Task: estimate the r²SCAN result for C15 TaV2 (Fd-3m) (remark: without LO-TO splitting).
Answer: highest phonon wavenumber at q = 0 (without LO–TO splitting) 357 1/cm

Q: What does r²SCAN give for TaWMo2P4 (No. 42)?
A: The DOS near EF (about ±0.2 eV) is 0.390 states/eV per atom.

Task: estimate the CHGNet 0.3.0+D3(BJ) (machine-learned potential) result for GaSF (R3m) (at 4 GPa) (remark: without LO-TO splitting).
Answer: highest phonon wavenumber at q = 0 (without LO–TO splitting) 623 1/cm

Task: estimate the DFT-LDA result for ordered Ti3In0.5Ga0.5N (No. 225).
Answer: formation energy -1.18 eV per atom

Task: estimate the SCAN result for ScAgZnAl (No. 216).
Answer: calculated E_gap 0.00 eV

Task: estimate the WC result for InGa5N4As2 (P1).
Answer: calculated E_gap 0.00 eV

Task: estimate the HSE result for CuMg2GaS4 (No. 82).
Answer: calculated E_gap 2.97 eV

Q: What does PET-OMAD-S (machine-learned potential) give for HfTiLi (No. 129)?
A: The GH is 17.88 GPa, the Young's modulus E in the Hill approximation is 47.35 GPa, the elastic stiffness c11 is 69.72 GPa, the elastic stiffness c12 is 59.70 GPa, the elastic stiffness c13 is 32.50 GPa and the elastic stiffness c33 is 44.94 GPa.